1. CaPdF4 (calcium palladium fluoride) (I4/mcm, No. 140), (001) surface plane: r2SCAN meta-GGA surface energy per unit area 0.54 J m-2
2. (10-17)-oriented ilmenite TiMgO3 surface: r²SCAN+U surface energy per unit area 1.20 J m-2
3. (100)-oriented CsCl-type RhMn surface: r2SCAN meta-GGA surface energy per unit area 2.15 J m-2
4. NaV3O8 (sodium vanadium oxide) (P21/m, No. 11), (10-1) surface plane: r2SCAN meta-GGA surface energy per unit area 0.33 J m-2
5. (110)-oriented Ba2Sb2O7 surface (Imma, No. 74): r2SCAN meta-GGA surface energy per unit area 0.86 J m-2
6. Mg7Pd2Ga2 intermetallic (C2/m, No. 12), (113) surface plane: r2SCAN meta-GGA surface energy per unit area 0.73 J m-2
7. (2-10)-oriented TlMn8Sr8Na7H48 surface (Imm2, No. 44): r2SCAN meta-GGA (remark: perhaps lowered by a distortion) surface energy per unit area 0.44 J m-2
8. HfMoSi (hafnium molybdenum silicide) (Pnma, No. 62), (112) surface plane: r2SCAN meta-GGA surface energy per unit area 2.45 J m-2
9. (01-12)-oriented Sb3S2 surface (R-3m, No. 166): r²SCAN+rVV10 (remark: perhaps lowered by a distortion) surface energy per unit area 0.24 J m-2
10. (01-18)-oriented MgB9N surface (R-3m, No. 166): r2SCAN meta-GGA surface energy per unit area 3.11 J m-2
11. CaPb15Te16 (Im-3m), (110) surface: r2SCAN meta-GGA surface energy per unit area 0.30 J m-2
12. CuHg2AlTe4 (Pmn21), (110) surface: r²SCAN+rVV10 surface energy per unit area 0.27 J m-2
13. Zn5In2Te8 (zinc indium telluride) (I-4m2, No. 119), (211) surface plane: r²SCAN+rVV10 (remark: perhaps lowered by a distortion) surface energy per unit area 0.51 J m-2
14. (230)-oriented wurtzite-derived MoZn3N4 surface: r2SCAN meta-GGA surface energy per unit area 1.06 J m-2
15. HfAu2 intermetallic (I4/mmm, No. 139), (001) surface plane: r2SCAN meta-GGA surface energy per unit area 1.68 J m-2
16. LaAg intermetallic (Pm-3m, No. 221), (211) surface plane: DFT-LDA (remark: perhaps lowered by a distortion) surface energy per unit area 1.00 J m-2